First-principles data

With GGA-PBEsol, we obtain for the band of the Ge-H stretch of GeH bonded to three Ge (one mode per cell) beside the reacting site before the step AsH3(g) → AsH2* + H* (at two bonded surface atoms (bare Ge and bare Ge)) on otherwise H-passivated (110) surface of Ge (cell area 1.4 nm²) a mean length of the stretching bonds of 1.558 Å.
Calculations on 4H-SiC(000-1) with each top C singly capped by H, 12.2 H per nm² of which are replaced by F (0.98 nm² surface cell) with r2SCAN+rVV10 (remark: a rebuilt layer, which a real surface needn't reach; on the hexagonally stacked one of this polytype's two terraces; this method missed its lab check on level shifts) yield a shift of the vacuum level from the unmodified surface (against the potential deep in the slab) of 4.35 eV.
Calculations on an In atom (bonded to 5 O; 3.67 Å from the defect) at interstitial H (charge -1; as H on metal; nearest metals Zn at 1.8 Å, In at 2.0 Å, In at 3.3 Å, In at 3.3 Å and In at 3.4 Å) in a-In-Zn-O (cation ratio In:Zn = 5:1) with r²SCAN (remark: not checked against measurements; a learned potential made the glass; usually not the lowest form at this charge; without the cell's charged background, about 0.2 eV higher per unit of positive charge; with the core hole its sign may differ) yield an initial-state In 1s binding-energy shift (relative to its element's mean in the defect-free film) of 0.20 eV and an initial-state In 1s binding-energy shift (relative to the same atom without the defect) of -0.20 eV.
Calculations on interstitial Ta in α-Al<sub>2</sub>O<sub>3</sub> (spin magnetic moments of 1 and 2 μB in charge states +2 and +1, respectively) with r2SCAN + one-dimensional multiphonon theory with HSE06 coupling (remark: one charge is never the lowest (negative U); other routes probably dominate; such values missed their lab check badly, and real capture can be far faster) yield a direct multiphonon capture cross-section at 300 K (electron capture at charge +2) of 6.7e-18 cm².
With PBE0-D3(BJ)/SMD//B3LYP-D4, we obtain for the wet chemical oxidation of the Si-Ge bond in SiGe (cluster model Si(GeH<sub>3</sub>)<sub>2</sub>(OH)-GeH<sub>3</sub>) by aqueous H<sub>2</sub>SO<sub>5</sub> (3 extra waters included explicitly, relative to the preassociated etchant at 1 M, multistep oxidation path) (remark: this method missed its lab check; the change with temperature is unreliable; ωB97M-V's barriers for Ge and SiGe are far above those from measured etch rates) a log10 of the Eyring rate per bond in s⁻¹ (80 °C, 1 mol/L of preassociated etchant) of -0.5 and a log10 of the Eyring rate per bond in s⁻¹ (130 °C, 1 mol/L of preassociated etchant) of 0.1.
With r2SCAN+rVV10, we obtain for SiF2 adsorbed on bare monoclinic ZrO2(-111) (coverage 0.75 per nm², intact) (remark: electrons probably enter the slab's conduction band, so it's sensitive to the cell and method; a bond of the surface opens) a shortest bond from adsorbate F to surface Zr of 2.58 Å, a shortest bond from adsorbate Si to surface O of 1.58 Å and a largest change in Si-F bond length on adsorption of 0.029 Å.
With r2SCAN with HSE06 band edges, we obtain for a vanadium dopant on an Y site in monoclinic Al<sub>3</sub>YN<sub>4</sub> (Cm, No. 8) (ordered phase of the alloy) (remark: this method missed its lab check on levels) a zero phonon line (electron capture at charge +2) of 2.03 eV, a relaxation energy (electron capture at charge +2) of 0.58 eV, a mean phonon energy (electron capture at charge +2) of 93 meV, a lower bound on the Huang Rhys factor (electron capture at charge +2) of 6.2, a classical barrier to nonradiative capture (electron capture at charge +2) of 0.92 eV and an emission width at 300 K (electron capture at charge +2) of 0.56 eV.
Calculations on interstitial C near the interface of amorphous Al2O3 on amorphous InGaZn4O7 (1.8 Å into the amorphous InGaZn4O7 from interface 1, bonded to 3 O at charge +4, bonded to 1 O + 2 Zn at charge 0, Fermi level at the VBM of amorphous InGaZn4O7, against graphite) with HSE (remark: one site in one model; not converged with the cell's size; its depth differs with its charge; not checked against measurements) yield a formation energy (charge +4) of -6.93 eV, a formation energy (charge +3) of -3.69 eV and a formation energy (charge +2) of -2.01 eV.
Calculations on the reaction SiH4* + Cl* → SiH3* + HCl* on Ru/Si-terminated CsCl-type RuSi(110) precovered with 7.2 Cl per nm² (surface cell area 0.97 nm²) with optB88-vdW//rev-vdW-DF2 (remark: not checked against measurements; the surface itself rearranges; the layer rearranges into a higher form than its reference, and a lower one may exist; an adsorbed state may be short-lived) yield a reaction energy (each species adsorbed separately) of 0.23 eV.
With RPBE//rev-vdW-DF2, we obtain for the surface reaction (CH<sub>3</sub>)<sub>3</sub>CNH<sub>2</sub>_ads → CH<sub>3</sub>C(CH<sub>2</sub>)(CH<sub>3</sub>)NH<sub>2</sub>_ads + H_ads on Rh(111) with 6.0 × 10¹⁴ cm⁻² of preadsorbed Cl (surface cell area 1.01 nm²) (remark: the barrier may be too high, as the path starts above the reactants' lowest state) an activation barrier from the adsorbed reactant of 1.20 eV and an energy of the transition state less that on the clean surface, both relative to the gas of 0.67 eV.
Calculations on a shorted capacitor of wurtzite AlN (0001) on Pt(111) and under Ti-ended TiN(111) (8 cation planes thick, fcc Pt and rock-salt TiN strained to fit the film, abrupt single-domain model, at the bottom electrode) with RPBE on r2SCAN+rVV10 geometries (remark: the same calculation in r2SCAN+rVV10 missed its lab check; an electrode reconstructed; includes any change in the interface's bonding) yield a change in the electron barrier on polarization switching (pointing away from the electrode minus toward it) of -0.03 eV.
With LAK on r2SCAN geometries, we obtain for an H atom (neighbours Ga at 1.61 Å (which has 3 O); nearest O at 2.68 and 2.79 Å) at an O vacancy holding one H (charge 0; as H on metal; the missing O was bonded to 2 In and 1 Ga; nearest metals Ga at 2.1 Å, In at 2.4 Å, In at 2.8 Å, In at 3.2 Å and In at 3.5 Å) in amorphous In-Ga-Zn-O (In:Ga:Zn = 10:1:1) (remark: not checked against measurements; a learned potential made the glass; it may ionize in a larger cell; this form is never the stable one in HSE06) an isotropic ¹H hyperfine coupling of 27.3 MHz, a principal ¹H hyperfine value (smallest in size) of 25.7 MHz, a principal ¹H hyperfine value (middle in size) of 26.3 MHz and a principal ¹H hyperfine value (largest in size) of 30.0 MHz.
With optB88-vdW//rev-vdW-DF2, we obtain for the elementary step AlH(CH<sub>3</sub>)<sub>2</sub>* → AlH(CH<sub>3</sub>)* + CH<sub>3</sub>* on Al<sub>3</sub>Sc(111) (Al/Sc termination) precovered with 8.6 CH<sub>3</sub> per nm² (surface cell area 1.16 nm²) (remark: the same calculation in rev-vdW-DF2 missed its lab check on clean surfaces' barriers; the layer rearranges into a higher form than its reference, and a lower one may exist) a reverse activation barrier from the separately adsorbed products of 0.48 eV.
Calculations on bond scission in SiH<sub>2</sub>I<sub>2</sub>* giving SiH<sub>2</sub>I* + I* on Si-terminated tetragonal WSi<sub>2</sub>(112) after adsorption of an additional 14.5 Si atoms nm⁻² (surface cell area 1.24 nm²) with rev-vdW-DF2 (remark: this method missed its lab check on clean surfaces' barriers; an adsorbed state may be short-lived; the barrier may be far too high, as the path may not begin at the reactant's lowest pose; the search may have missed a lower arrangement of the layer) yield a reverse activation barrier from the separately adsorbed products of 1.63 eV.
With PBEsol on HSE06 geometries, we obtain for an Al–N defect pair (Al<sub>Zr</sub>–N<sub>O</sub>) in ZrHfO<sub>4</sub> (Pc, No. 7) (polar orthorhombic phase, Hf and Zr in alternate (001) planes, charge +1, spin 1/2, on the O site with 1 Hf and 2 Zr at a mean 2.11 Å, about C1 symmetry, nucleus: Al with 4 O at 1.81 to 2.01 Å and 1 N at 1.93 Å, part of the defect, 1.93 Å from the atom with the most spin) a quadrupole coupling eQVzz/h of ²⁷Al of -9.67 MHz and a net spin on the atom (in its Voronoi cell) of -0.003 electrons.
With r²SCAN, we obtain for an O atom (bonded to 1 In and 2 Ga; 2.86 Å from the defect) at an O vacancy (charge +2; the missing O was bonded to 3 In and 1 Ga; nearest metals In at 2.4 Å, In at 2.4 Å, Ga at 2.5 Å, In at 2.6 Å and Ga at 3.1 Å) in a-In-Ga-O (cation ratio In:Ga = 1:1) (remark: such values missed their lab check; a learned potential made the glass; includes a lasting rearrangement of the glass) a quadrupole coupling C_Q of ¹⁷O of 3.11 MHz and a field-gradient asymmetry η of 0.87.
Calculations on Ni migration by the vacancy mechanism in ZrSi2 (Cmcm) (on Si's site, paired with a vacancy of Si, axes c < a < b) with RPBE on r2SCAN geometries (remark: not checked against measurements; activation energies built on it missed their lab check) yield a migration barrier (along [001]) of 0.95 eV, a upper bound on the migration barrier (within the (010) plane) of 1.08 eV, a upper bound on the migration barrier (in all three dimensions) of 1.77 eV and a top of the highest hop in which the guest moves (above the lowest guest-vacancy pair) of 0.93 eV.
With rev-vdW-DF2, we obtain for Al(Me-amd)Cl2 adsorbed on Al/Cu-terminated η2-CuAl(001) (axes b < c < a) (Me-amd: N,N'-dimethylacetamidinate) a C-C bond length within the adsorbate of 1.51 Å and a longest Al-Cl bond length within the adsorbate of 2.28 Å.
Calculations on a Sn–Li defect pair (Sn<sub>Si</sub>–Li<sub>i</sub>) in quartz (SiO<sub>2</sub>) (P3<sub>2</sub>21, No. 154) (charge 0, spin 1/2, about C1 symmetry, nucleus: Sn with 4 O at 1.96 to 2.11 Å, part of the defect and with the most spin) with PBEsol on HSE06 geometries (remark: the isotropic part lacks core polarization) yield an isotropic ¹¹⁹Sn hyperfine coupling a of -14770 MHz and an axial ¹¹⁹Sn hyperfine coupling b (A∥ = a + 2b) of -169 MHz.
Calculations on a freestanding rutile-type TiO<sub>2</sub> (P42/mnm) nanosheet with (110) faces and a thickness of 6 cation layers (dopants in the second cation layer: 1 Si for Ti in a bare 2×1 cell of 38 Å²) with r2SCAN on r2SCAN+rVV10 geometries (remark: not checked against measurements) yield a solution energy (taking up α-cristobalite and giving off rutile TiO2) of 1.137 eV per Si and a change on doping in the vacuum-level step (face near the dopants minus far face) of 0.11 eV.
With r2SCAN+rVV10, we obtain for the etch step (*N)2(*NH)Ti(NH2) + HF(g) → (*N)2(*NH)TiF + NH3(g) (HF replacing NH2; Ti in place of the reacting Si atom) on (0001) face of beta-Si<sub>3</sub>N<sub>4</sub> carrying 6.0 NH<sub>2</sub> and 6.0 NH groups per square nanometer (1.50 nm² surface cell) (remark: the saddle covers only a later part of the step; so low a frequency is only rough) a lower bound on the transition state's imaginary frequency of 55 cm-1.
Calculations on the recoil ejection of N from the surface of initially bare Mo(110), then modified (added N: 7.2 per nm²) (kick along the outward normal to the N atom, which has 3 N-Mo bonds to the surface and is outermost, 0.84 nm² cell at 0 K) with r2SCAN molecular dynamics (remark: not checked against measurements) yield an outward kinetic energy left to the N once it has escaped (estimated after a recoil of 6.784 eV) of 0.14 eV and an outward kinetic energy left to the N once it has escaped (estimated after a recoil of 9.226 eV) of 2.71 eV.
Calculations on the etch step (*C)2(*CH)CH + HCl(g) → (*C)2(*CH)CCl + H2(g) (HCl replacing H) on diamond(100)-(2×1), with one H on each dimer atom (1.01 nm² cell) with transition-state theory on HSE06-D3(BJ)//r2SCAN+rVV10 with a CCSD(T) cluster correction (remark: r2SCAN+rVV10 missed its lab check on barriers) yield a log10 of the rate of crossing the barrier in s⁻¹ (from the gas at 1 Torr, per free site, 25 °C) of -56.6, a log10 of the rate of crossing the barrier in s⁻¹ (from the gas at 1 Torr, per free site, 250 °C) of -30.4, a log10 of the rate of crossing the barrier in s⁻¹ (from the gas at 1 Torr, per free site, 600 °C) of -16.2 and a log10 of the rate constant of crossing the barrier in s⁻¹ (from the adsorbed state, 25 °C) of -50.5.
Calculations on a Si dangling-bond trap with three C back-bonds near the nitridated SiO<sub>2</sub>/4H-SiC interface on the polar faces (0.7 Å into the 4H-SiC from interface 1, the Si face, (0001), of 4H-SiC against nitrided SiO2, total charge 0, reaction: Si-H + HF → Si-F + H2) with r2SCAN + harmonic transition-state theory (remark: one path at one site in one model; only H's modes are counted; no tunnelling; not checked against measurements) yield a kinetic isotope effect on the forward rate, hydrogen over deuterium (at 125 °C) of 3.1 and a kinetic isotope effect on the forward rate, hydrogen over deuterium (at 400 °C) of 2.1.